Computed values

| compound | case | theory | remark | result |
|---|---|---|---|---|
| adsorbate-free W(100) | one impact of a neutral 8 eV He atom, incident along the normal, on a line that passes 0.70 Å from W at the top and 1.64 Å from W 1.5 Å below the top, slab at 0 K, depths below the host's highest atom, negative above it | r2SCAN molecular dynamics | one trajectory, not a mean | potential energy change at 88.6 fs 0.23 eV |
| bare α-Al2O3(0001) | recoil ejection of Al from the surface, kick 25° from the outward normal at a random open azimuth to the Al atom, which has 3 Al-O bonds to the surface and is outermost, 1.37 nm² cell at 0 K, one trajectory after a recoil of 18.42 eV | r2SCAN molecular dynamics | - | potential energy change at 52.48 fs 13.86 eV; potential energy change at 64.92 fs 14.38 eV |
| bare Pt(111) | one impact of a neutral 14.3 eV Xe atom, incident at 45° from the normal, on a line that passes 0.92 Å from Pt at the top and 1.05 Å from Pt at the top, slab at 0 K, depths below the host's highest atom, negative above it | r2SCAN molecular dynamics | one trajectory, not a mean | potential energy change at 1.3 fs -0.06 eV; potential energy change at 16.5 fs -0.10 eV; potential energy change at 30.6 fs -0.12 eV; potential energy change at 44.8 fs -0.04 eV; potential energy change at 59 fs 0.34 eV; potential energy change at 73.6 fs 2.04 eV |
| Si(110), with one H on each top Si atom | recoil ejection of H from the surface, kick along the outward normal to the H atom, which has 1 H-Si bond to the surface and is outermost, 1.25 nm² cell at 0 K, one trajectory after a recoil of 3.803 eV | r2SCAN molecular dynamics | - | potential energy change at 2.09 fs 0.95 eV; potential energy change at 4.69 fs 2.25 eV; potential energy change at 8.37 fs 2.99 eV; potential energy change at 13.33 fs 3.29 eV |
| α-cristobalite SiO2(101) with 4.9 OCH3 per nm² | recoil ejection of CH3 from the surface, kick along the outward normal to the group CH3 as a whole, which has 1 C-O bond to the surface and whose C lies 1.02 Å below the highest atom, 1.63 nm² cell at 0 K, one trajectory after a recoil of 6.186 eV | r2SCAN molecular dynamics | - | potential energy change at 157.25 fs 4.86 eV; potential energy change at 196.25 fs 4.91 eV |
| bare monoclinic HfO2(-111) | one impact of a neutral 50 eV Ar atom, incident along the normal, aimed at a point 0.1 Å from the middle of the widest gap between the top atoms, on a line that passes 0.30 Å from O 2.0 Å below the top and 1.78 Å from Hf 1.5 Å below the top, slab at 0 K, depths below the host's highest atom, negative above it | r2SCAN molecular dynamics | one trajectory, not a mean | potential energy change at 0.8 fs -0.04 eV; potential energy change at 5 fs 0.00 eV; potential energy change at 9.2 fs 0.38 eV; potential energy change at 13.4 fs 1.75 eV; potential energy change at 17.7 fs 6.05 eV; potential energy change at 22.5 fs 17.59 eV |
| (0001) plane of graphite | one impact of a neutral 14 eV Ar atom, incident at 45° from the normal, on a line that passes 2.00 Å from C at the top and 1.01 Å from C at the top, slab at 0 K, depths below the host's highest atom, negative above it | r2SCAN molecular dynamics | one trajectory, not a mean | potential energy change at 145.6 fs 2.67 eV |
| initially bare TiN(100), then modified (N replaced by 2 O: 5.6 per nm²) | recoil ejection of O from the surface, kick along the outward normal to the O atom, which has 2 O-Ti bonds to the surface and lies 0.02 Å below the highest atom, 0.71 nm² cell at 0 K, one trajectory after a recoil of 11.93 eV | r2SCAN molecular dynamics | - | potential energy change at 4.6 fs 1.62 eV; potential energy change at 9.68 fs 3.68 eV; potential energy change at 14.42 fs 4.89 eV; potential energy change at 20.62 fs 5.80 eV; potential energy change at 27.34 fs 6.47 eV; potential energy change at 34.65 fs 7.00 eV |
| (0001) face of β-Si3N4 with 6.0 × 10¹⁴ OH/cm² and 6.0 × 10¹⁴ NH/cm² | recoil ejection of H from the surface, kick along the outward normal to the H atom, which has 1 H-O bond to the surface and lies 0.07 Å below the highest atom, 1.50 nm² cell at 0 K, one trajectory after a recoil of 7.51 eV | r2SCAN molecular dynamics | - | potential energy change at 1.43 fs 0.48 eV; potential energy change at 2.99 fs 2.26 eV; potential energy change at 4.86 fs 4.07 eV; potential energy change at 8.01 fs 4.92 eV; potential energy change at 12.76 fs 5.15 eV |
| bare Si0.5Ge0.5(100), with buckled dimers (p(2×2)) | recoil ejection of Ge from the surface, kick 50° from the outward normal at a random open azimuth to the Ge atom, which has 2 Ge-Ge and 1 Ge-Si bonds to the surface and is outermost, 1.22 nm² cell at 0 K, one trajectory after a recoil of 11.74 eV | r2SCAN molecular dynamics | - | potential energy change at 14.46 fs 1.29 eV; potential energy change at 30.63 fs 3.26 eV; potential energy change at 50.62 fs 4.48 eV; potential energy change at 71.95 fs 5.04 eV; potential energy change at 96.1 fs 5.17 eV; potential energy change at 122.44 fs 5.15 eV |
| initially bare Cu(110), then modified (added Cl: 1.4 per nm²) | recoil ejection of CuCl from the surface, kick along the outward normal to the group CuCl as a whole with ligands that it shared with its neighbours, which has 7 Cu-Cu and 1 Cl-Cu bonds to the surface and whose Cu lies 1.83 Å below the highest atom, 0.72 nm² cell at 0 K, one trajectory after a recoil of 4.452 eV | r2SCAN molecular dynamics | - | potential energy change at 20.61 fs 0.74 eV; potential energy change at 37.28 fs 1.48 eV; potential energy change at 63.94 fs 2.44 eV; potential energy change at 90.71 fs 3.07 eV; potential energy change at 130.9 fs 3.64 eV; potential energy change at 184.48 fs 3.86 eV |